{"compound": "ZrNb₅C₅", "space_group": "P1̄", "method": "r²SCAN", "length of lattice vector a [Å]": 4.536, "cell parameter along the b axis [Å]": 5.506, "cell parameter along the c axis [Å]": 6.345}
{"compound": "Lu₅Rh₃", "space_group": "P6₃/mcm", "system": "neutral V_Lu (3-fold site), 32-atom supercell, Rh-rich conditions", "method": "OFR2", "remark": "doubtful: it includes the strain energy of another functional's geometry", "E_f [eV]": 1.42}
{"compound": "GeP", "space_group": "R3m", "system": "sheet, 3 layers", "method": "BEEF-vdW", "remark": "doubtful", "electron affinity (EA) [eV]": 4.77}
{"compound": "MgCu₄Bi", "space_group": "F4̄3m", "system": "Sn_Bi, substituted fraction x = 1/4", "method": "r²SCAN", "length of lattice vector a [Å]": 7.118, "⟨d⟩ from the doped site to its 16 NNs [Å]": 2.942, "lattice volume change on a per-atom basis [%]": -1.749}
{"compound": "CaPS3", "space_group": "R-3", "system": "sheet, 3 layers", "method": "rVV10", "ionization potential [eV]": 6.89}
{"compound": "Ti₅Sn₃", "space_group": "P6₃/mcm", "system": "Fe_Sn, substituted fraction x = 1/12", "method": "HSE", "substitution energy [eV]": 2.54}
{"compound": "CoNiZn2", "space_group": "Fm-3m", "system": "Pd substituting for Ni, 1 in 8", "method": "r²SCAN", "substitution energy [eV]": -0.34}
{"compound": "Ga₂Al₃PAs₄", "space_group": "R3m", "system": "(112̄0) surface, film thickness 6.0 Å", "method": "PET-MAD-S 1.6 (machine-learned potential)", "surface energy σ [J/m^2]": 0.85}
{"compound": "Ti₂CN", "space_group": "P1̄", "system": "Si_C (site 1 of 2), substituted fraction x = 1/6", "method": "GGA-PBEsol", "substitution energy [eV]": 3.96}
{"compound": "Ag₂BiAlS₄", "space_group": "Pmn2₁", "method": "vdW-DF2", "heat of formation [eV per atom]": -0.66}
{"compound": "NaAcPo₂", "space_group": "R3̄m", "system": "(112̄0) surface, film thickness 12.0 Å", "method": "optPBE-vdW", "electron affinity (EA) [eV]": 3.30}
{"compound": "Ca₂Mg₄Zn", "system": "slab model of the (0001) surface, about 15 Å thick, orientation given in the ordered crystal's axes, with silver in place of the outermost magnesium", "method": "GGA-PBEsol", "work function [eV]": 3.94}